Compound  Symmetry  Case  Method  Remark  Result  observed
Ti-Re-Ru compound Ti$_5$Re$_3$Ru  P3m1  -  DFT (r2SCAN)  -  formation energy -0.52 eV/atom  -
MnW$_7$O$_{24}$ (manganese tungsten oxide)  P-1  -  r²SCAN+U  the magnetic order is undecided  largest atomic moment 2.44 μB; magnetisation 0.03 T; lead of parallel spins over the best other order 0.0 meV per magnetic atom  -
CaLu2O4  Fd-3m  -  r²SCAN+U, scaled to measurement  -  energy of Mn²⁺'s emission from r2SCAN+U 2.69 eV  -
Ruddlesden-Popper dibarium stannate  -  potassium replacing barium (KBa)  the study of a defect (r²SCAN, against HSE06's band edges, with one trapped carrier's self-interaction removed)  -  dopant's formation energy in mid-gap -0.13 eV  -
coesite (silicon(IV) oxide)  C2/c  (010) face  DFT (r2SCAN)  -  surface energy 1.72 J/m2  SiO2 (amorphous): mean surface energy 0.259 J/m² (296 K, surface in air, HF solution calorimetry)
Hf$_2$As (hafnium arsenide)  Pnnm  -  DFT (r2SCAN)  -  volume 19.5 Å³/atom  -
K$_{15}$Sc$_7$Ir$_8$O$_{30}$ (potassium scandium iridium oxide)  C2/m  -  hybrid DFT (HSE06)  -  net magnetic moment 0.00 μB/atom  -
Ac2NTe  P4/nmm  (103) surface  DFT (r2SCAN)  -  surface energy 0.49 J/m2  -
Y2GeO5  C2/c  carriers: electrons  HSE06 with spin-orbit coupling where it matters, over all directions  -  mean electron effective mass 0.47 m_e  -
Hf3NiAs7  Pnma  -  DFT (r2SCAN)  -  density 9.41 g/cm³; energy above competing phases 41 meV/atom; cohesive energy 4.69 eV/atom; states at Fermi level 0.26 per eV per atom  -
Hf$_9$C$_2$N$_8$  P-1  -  DFT (r2SCAN)  -  formation energy -1.70 eV/atom  -
K-Cu-Au compound KCu$_2$Au$_3$  P6/mmm  -  r²SCAN+rVV10  -  formation energy -0.12 eV/atom  -
Cr$_3$Pt$_2$N$_2$ (chromium platinum nitride)  P-3m1  (0001) face  DFT (r2SCAN)  -  surface energy 1.24 J/m2  -
MnAl$_{30}$GeO$_{48}$  P1  -  PBE0  the magnetic order is undecided  largest atomic moment 4.06 μB; magnetisation 0.09 T  -
Ca$_2$Y$_3$Ge$_3$ (calcium yttrium germanide)  P6$_3$/mcm  -  DFT (PBEsol)  the magnetic order is undecided  net magnetic moment 0.08 μB/atom  -
Rb$_2$BiNbO$_6$ (rubidium bismuth niobium oxide)  Amm2  -  DFT (r2SCAN)  -  shear modulus 75 GPa; Young's modulus 180 GPa  -
VRu2Ir  Cmcm  (010) surface  DFT (r2SCAN)  -  work function 4.77 eV  -
Li$_3$Zn$_4$SbS$_8$  P-4  -  DFT (r2SCAN)  -  formation energy -0.94 eV/atom  -
Fe-Ni-Cu compound FeNi$_{15}$Cu$_4$  P2$_1$/m  -  DFT (r2SCAN)  the magnetic order is undecided  largest atomic moment 3.13 μB; magnetisation 0.73 T; size of the spin polarisation at Fermi level 69 %; lead of parallel spins over the best other order 1 meV per magnetic atom  -
Li$_2$SbAsO$_6$  R3  -  r²SCAN+rVV10  -  volume 10.2 Å³/atom  -
B$_{13}$C$_4$N$_{13}$  Cc  -  r²SCAN+rVV10  -  bulk modulus 146 GPa  -
GaNaTe₂  I-42d  -  DFT (r2SCAN)  -  volume 33.9 Å³/atom  -
RbLi2Bi3Te3S3  C2/m  -  r²SCAN+rVV10  -  formation energy -0.74 eV/atom  -
Hf$_9$C$_4$N$_6$  Cmcm  interstitial helium (He$_\text{i}$)  DFT (r2SCAN)  -  binding energy of one added He atom -2.39 eV; volume that one added He atom takes up 10.1 Å³; change of the cell's net moment with one He atom added 0.00 μB  -